crystal & symmetry & theory & net magnetic moment μ [μ_B/atom] \\
\hline
rhombohedral LaTeI & #166 & r2SCAN+D4 & 0.00 \\